DFT results

Tl2AgAsI6 (space group Fm-3m, No. 225), at 2 GPa | PBE | lattice constant a 11.36 Å | density 6.127 g/cm³ | mean distance to the nearest neighbour 3.060 Å | mean distance from the Tl site to its 12 nearest neighbours 4.017 Å
Rb2Ag8Te3Se3 (space group Pmm2, No. 25) | r2SCAN | density of states within about 0.4 eV of the Fermi level 0.352 states/eV per atom